C8H4ClN2OTl (P21/c) by r2SCAN+rVV10 → ΔE(VB1–VB2) 0.00 eV